- GaTe, sheet, -2.4% biaxial strain in its plane: DFT-PBE electron affinity 3.8 eV
- Bi2 S3, nanosheet, -2% biaxial strain in its plane: DFT-PBEsol electron affinity 5.1 eV
- Ga1 S1, nanosheet, -0.75% uniaxial strain in its plane, at right angles to a shortest lattice vector: PBE+SOC electron affinity 3.8 eV
- S1 Se3 Sn2, nanosheet: RPBE (remark: doubtful) electron affinity 5.2 eV
- S5 Se1 Ti1 W2, nanosheet: DFT (LDA) (remark: doubtful) electron affinity 6.0 eV
- InSbSeTe2, sheet, +1% biaxial strain in its plane: LAK (remark: doubtful) electron affinity 4.7 eV
- Mo1 Te2, nanosheet: DFT-PBE electron affinity 3.8 eV
- HfTiS6, sheet, -2% biaxial strain in its plane: DFT-PBE (remark: doubtful) electron affinity 5.2 eV
- O1 Sn1, nanosheet: DFT-PBEsol electron affinity 2.5 eV
- Se1 Sn1, nanosheet: DFT-PBE electron affinity 3.4 eV
- Bi1 Ge1 Sb1 Te4, nanosheet: DFT-PBE (remark: doubtful) electron affinity 4.3 eV
- As4 Br3 P3, nanosheet, +2.4% uniaxial strain along a shortest lattice vector: HSE06@PBE (remark: doubtful) electron affinity 4.4 eV
- Bi1 S3 Sb1, nanosheet, +1.5% uniaxial strain in its plane, at right angles to a shortest lattice vector: DFT-r2SCAN (remark: doubtful) electron affinity 5.2 eV
- S1 Se1 W1, nanosheet: MS2 (remark: doubtful) electron affinity 4.1 eV
- Bi2 Ge1 S2 Te2, nanosheet, +1.6% uniaxial strain in its plane, at right angles to a shortest lattice vector: DFT-HSE06 (remark: doubtful) electron affinity 4.7 eV
- Se1 Te1 Zr1, nanosheet: DFT (LDA) electron affinity 5.6 eV
- GaBCO, sheet, on the lattice of AlBCO: DFT-HSE06 (remark: doubtful) electron affinity 4.2 eV
- GaCl3, sheet: DFT-PBE electron affinity 4.2 eV
- Se2 Zr1, nanosheet: HSE06@PBE electron affinity 5.1 eV
- Bi1 La1 O1 S2, nanosheet, +0.8% biaxial strain in its plane: DFT-PBE electron affinity 4.4 eV
- S1 Se1 Zr1, nanosheet: DFT-r2SCAN (remark: doubtful) electron affinity 5.1 eV
- Br4 Cd1 Zn1, nanosheet, on the lattice of CdZnCl4: PBE+U electron affinity 3.2 eV
- GeSe, sheet: DFT-PBEsol electron affinity 3.4 eV
- Ba1 O4 Sn3, nanosheet, on the lattice of PbSn3O4: DFT-HSE06 (remark: doubtful) electron affinity 3.7 eV
- Hf2 S4 Se3 Te1 Ti2, nanosheet, -1.5% uniaxial strain along a shortest lattice vector: DFT-r2SCAN (remark: doubtful) electron affinity 5.4 eV
- WMoO6, sheet: DFT-PBEsol (remark: doubtful) electron affinity 7.6 eV
- WMoS3Se, sheet: DFT (LDA) (remark: doubtful) electron affinity 3.9 eV
- TiSnS4, sheet, +3% uniaxial strain along a shortest lattice vector, other dimensions held: DFT-PBE electron affinity 6.3 eV
- Ga1 Se1, nanosheet, -1% biaxial strain in its plane: HSE06@PBE electron affinity 3.2 eV
- Bi2 Se2 Te1, nanosheet, +1.5% biaxial strain in its plane: DFT-PBE electron affinity 5.1 eV
- Pt1 Se2, nanosheet: DFT-PBEsol electron affinity 4.4 eV
- Mg2 O1 Se6 Sn1, nanosheet: PBEsol+D3(BJ) (remark: doubtful) electron affinity 4.6 eV